DFT results

a-SiO2 (4.1 OH/nm²), C atom (in CH3O3S; bonded to 3 H and S) of the adsorbed product of the step OH* + MeSO3H → O3SMe* + H2O, coverage 0.69 per nm² | HSE06 ΔSCF on r²SCAN+rVV10 geometries (remark: its lab check passed, but had no case like this; one small patch, and a learned potential made the glass; the surface is metastable, as it has a lower form; the product may have lower forms) | C 1s binding energy (referenced to the vacuum level of the adsorbate-free surface, calibrated to one measured line): 292.17 eV